| crystal | symmetry | case | theory | E_vac − E_VBM [eV] |
|---|---|---|---|---|
| HfTlSe₂Cl (010) | #11 | 11.3 Å film | r2SCAN | 5.73 |
| In2SbBi | I-42d | (110) surface, 4.7 Å film | r2SCAN | 4.77 |
| GaIn₃PSb₃ (010) | #8 | 11.1 Å film | PBEsol | 4.70 |
| zincblende BePo (110) | - | 8.2 Å film | PBEsol | 4.80 |
| CuKSe (112̄0) | #194 | 8.2 Å film | HSE12s | 4.68 |
| Tl5F3Br2 | C2/m | (010) surface, 6.4 Å film | r2SCAN | 5.53 |
| Cd₂BeMgTe₄ (010) | #8 | 8.8 Å film | HSE06 | 5.94 |
| GeSiO₄ (010) | #7 | 7.1 Å film | r2SCAN | 8.25 |
| Hf3S2Se3Te | Cm | sheet, 1 layer | r2SCAN+SOC | 5.23 |
| PtK₂Sb₂ (100) | #63 | 13.8 Å film | PBEsol | 2.82 |
| MgCa₂PAs (100) | #36 | 8.4 Å film | PBEsol | 3.76 |
| ZnCd₂S₃ (101̄0) | #186 | 6.9 Å film | HSE06 | 6.49 |
| Y4Zr3O12 | R-3 | (0001) surface, 8.8 Å film | HSE06 | 7.74 |
| GaBNP | #12 | sheet, 2 layers | LDA | 5.80 |
| Sr₂SiO₄ (010) | #70 | 7.6 Å film | vdW-DF-cx | 4.57 |
| Hf2N2O | P21/m | (010) surface, 5.1 Å film | r2SCAN | 4.07 |